Computed values

According to DFT (PBEsol), CoCeAs2 (space group #129) (on the lattice of CePdAs2) has a mean distance to the nearest neighbour of 2.647 Å and a mean distance from the Co site to its 8 nearest neighbours of 2.585 Å. According to HSE06 hybrid DFT, NiFr2F6 (space group #225) (+1.5% biaxial strain in the (001) plane, other dimensions held) has a mean distance to the nearest neighbour of 2.122 Å, a shortest distance from F to its first shell of neighbours of 1.779 Å and a longest distance from F to its first shell of neighbours of 1.780 Å. At the DFT (PBEsol) level, Sn3Pd2Ni2 (space group #38) (on the lattice of Ni2Cu2Sn3) shows a mean distance to the nearest neighbour of 2.589 Å and a mean distance from the Pd site to its first shell of neighbours of 2.712 Å. At the r2SCAN meta-GGA level, HfTiAu8Zn6 (space group Cmmm) (+2.4% uniaxial strain along [100], other dimensions held) shows a mean distance to the nearest neighbour of 2.765 Å, a shortest distance from Au to its first shell of neighbours of 2.736 Å and a longest distance from Au to its first shell of neighbours of 3.362 Å. According to HSE06 hybrid DFT, Ga6InAs7 (space group #146) (on the lattice of InGa6P7) has a mean distance to the nearest neighbour of 2.379 Å and a mean distance from the As site to its 4 nearest neighbours of 2.394 Å. At the r2SCAN meta-GGA level, GaCoV2 (space group #71) (+1.12% shear strain between [001] and [010]) shows a mean distance to the nearest neighbour of 2.474 Å, a shortest distance from Ga to its first shell of neighbours of 2.472 Å and a longest distance from Ga to its first shell of neighbours of 3.004 Å. According to r2SCAN meta-GGA, ZnPtCoTi (space group #216) (on the lattice of TiCoNiZn) has a mean distance to the nearest neighbour of 2.503 Å and a mean distance from the Pt site to its 8 nearest neighbours of 2.503 Å. At the r2SCAN meta-GGA level, ZnTa2 (space group #69) (+2% uniaxial strain along [010], other dimensions held) shows a mean distance to the nearest neighbour of 2.793 Å, a shortest distance from Ta to its first shell of neighbours of 2.793 Å and a longest distance from Ta to its first shell of neighbours of 3.564 Å.